DFT results

GGA-PBEsol run on M-type GdTaO4, Al_Ta, on 1 of 4 sublattice sites finished: lattice constant a = 7.029 Å, lattice constant b = 10.97 Å, lattice constant c = 5.055 Å, mean distance from the doped site to its 4 nearest neighbours = 1.810 Å, change in volume per atom = -1.152 %